compound, case, method, remark, site-projected s spin magnetisation (PAW sphere) [electrons], p-electron spin moment of the atom within its PAW sphere [electrons], d component of the site-projected spin magnetisation (PAW sphere) [electrons]
low-density a-InGaZnO₄ model with ρ = 4.75 g·cm⁻³, "Ga atom (neighbours O at 1.82, 1.83, 1.85 and 1.88 Å; nearest metal Ga at 2.85 Å; 4.77 Å from the defect) at an O vacancy holding one H (charge 0; as H on metal; the missing O was bonded to 2 In and 1 Ga; nearest metals Ga at 1.7 Å, In at 2.7 Å, Zn at 3.3 Å, Ga at 3.3 Å and In at 3.4 Å)", r²SCAN, a learned potential made the glass, 0.003, 0.002, 0.001